Computed values

Within DFT (r2SCAN), clinohedrite (CaZnSiO4·H2O) is found to have a stiffness coefficient c44 of 52.6 GPa, a stiffness coefficient c55 of 38.0 GPa, a stiffness coefficient c66 of 57.5 GPa, a stiffness coefficient c15 of 4.0 GPa, a stiffness coefficient c25 of 1.0 GPa and a stiffness coefficient c35 of -8.2 GPa.
The 193Ir Mössbauer spectrum of IrIn8Bi2 (P-1) was studied in DFT (r2SCAN), where its iridium isomer shift referenced to metallic iridium equals -0.57 mm/s.
Within DFT (r2SCAN), Cu2Cr3TaS8 (Pmna) is found to have an effective electron mass in the a direction of 0.35 m_e, an electron effective mass along c of 0.63 m_e and a m_e*[010] of 3.3 m_e.
Within r²SCAN+U, MgCrF5 (Immm) is found to have an effective electron mass in the a direction of 0.53 m_e, a m_e*[010] of 7.0 m_e and an electron effective mass along c of 18 m_e.
Within GW (G0W0@r²SCAN), CaO3 (Aea2, orthorhombic) is found to have a calculated E_g^dir of 6.03 eV, a VBM quasiparticle weight Z of 0.78 and a CBM quasiparticle weight Z of 0.81.
Within r²SCAN+rVV10, Ba8Rh2F (C2/m) is found to have a mean atomic volume of 45.0 A^3/atom.
Within hybrid DFT (HSE06), C6H4CuN2O10 (C2/c, monoclinic) is found to have a calculated E_g^dir of 3.00 eV.
Within DFT (r2SCAN), Au2Ga (P21/m, monoclinic) is found to have a mean Bader charge on gold atoms of -0.40 e and a mean Bader charge on gallium atoms of 0.80 e.
Within r²SCAN+U, CsFeMo2O8 (P-3m1, trigonal) is found to have a shortest Mo–O bond length of 1.72 angstrom, a shortest Fe–O bond length of 2.00 angstrom and a shortest Cs–O bond length of 3.26 angstrom.
Within DFT (r2SCAN), α-MnTe is found to have a B/G of 2.16, a speed of sound (longitudinal) of 3.76 km s⁻¹, a transverse acoustic velocity of 2.01 km s⁻¹, an average speed of sound of 2.24 km s⁻¹, a Θ_D of 230 K and a minimum lattice thermal conductivity of 0.51 W m-1 K-1. In experiments on it, the longitudinal speed of sound is 3.42 km/s (hexagonal, 82 K, in 40 kOe magnetic field), the transverse speed of sound is 1.73 km/s (hexagonal, 321 K, in 40 kOe magnetic field) and the Debye temperature is 160 K (hexagonal).
Within DFT (r2SCAN), AgAuSb (F-43m) is found to have a DOS(E_F) of 0.33 per eV per atom.
Within DFT (r2SCAN), Ga2Ni5Pt2 (C2/m, monoclinic) is found to have a Fermi-level density of states g(E_F) in the presence of SOC of 0.87 per eV per atom.